Computed values

At the transition-state theory on RPBE//r2SCAN+rVV10 level, the etch step (*O)Si(CH3)3 + COF2(g) → (*O)SiF(CH3)2 + CH3(COF)(g) (COF2 replacing CH3) on α-cristobalite SiO2(101) with surface densities of 2.4 × 10^14 cm⁻² OSiMe3 and 2.4 × 10^14 cm⁻² OH (in-plane supercell area: 1.63 nm2) (remark: r2SCAN+rVV10 missed its lab check on barriers; the saddle may be that of another motion) shows a log10 of the reaction rate per free site (s⁻¹) from the gas at 1 Torr and 25 °C of -33.4, a log10 of the reaction rate per free site (s⁻¹) from the gas at 1 Torr and 250 °C of -19.0 and a log10 of the reaction rate per free site (s⁻¹) from the gas at 1 Torr and 600 °C of -11.1.

At the transition-state theory on HSE06-D3(BJ)//r2SCAN+rVV10 with a ωB97M-V cluster correction level, the etch step (*Si)GeH2Cl + HF(g) → *SiH + GeH2ClF(g) (HF breaking the last Ge-Si back bond) on Si(111), with one H on each top Si atom (1.15 nm² cell) (remark: r2SCAN+rVV10 missed its lab check on barriers) shows a log10 of the reaction rate per free site in s⁻¹ from the gas phase at 1 Torr and 25 °C of -29.4, a log10 of the reaction rate per free site in s⁻¹ from the gas phase at 1 Torr and 250 °C of -15.5, a log10 of the reaction rate per free site in s⁻¹ from the gas phase at 1 Torr and 600 °C of -8.1, a log10 of the forward rate constant (s⁻¹) at 25 °C, starting from the adsorbed reactant of -24.2 and a log10 of the forward rate constant (s⁻¹) at 250 °C, starting from the adsorbed reactant of -8.7.